1. CuIrAg (space group No. 129): r2SCAN meta-GGA density of states within about 0.2 eV of the Fermi level 0.838 states/eV per atom, Drude plasma energy (mean over directions) 6.166 eV, Drude plasma energy (in the basal plane) 7.191 eV, Drude plasma energy (along c) 3.260 eV, resistivity times mean free path, ρλ (mean over directions) 7.945 10⁻¹⁶ Ω m², resistivity times mean free path, ρλ (in the basal plane) 5.958 10⁻¹⁶ Ω m²
2. ZnLaSi (space group No. 109): TASK density of states within about 0.2 eV of the Fermi level 0.548 states/eV per atom
3. AgO2 (space group No. 71): DFT-LDA density of states within about 0.2 eV of the Fermi level 0.990 states/eV per atom
4. TiPtHg (space group P4/nmm), +3.6% shear strain between [100] and [001]: DFT-LDA density of states within about 0.2 eV of the Fermi level 0.890 states/eV per atom, energy relative to the unstrained cell 4.932 meV/atom, shear stress 2.653 GPa